Simulation summary

monoclinic Cu1 Hg1 O6 Se2 (P2_1/c)
functional: rVV10
calculated band-gap energy: 0.9 eV